1. zincblende GaAs, O_As-Sn_Ga, charge state 0, C_3v symmetry: PBEsol at r2SCAN's lattice average O–Ga bond length (3 bonds of the defect O, 64-site supercell, single k-point) 2.005 Å